DFT results

tantalum tungsten selenide (TaWSe4) [P-6m2], neutral V_Se defect (next to 3 Ta), vs. pure elements, 24 atoms/cell
functional: r²SCAN+rVV10
remark: doubtful: it includes the strain energy of another functional's geometry
defect formation enthalpy ΔHf: 2.82 eV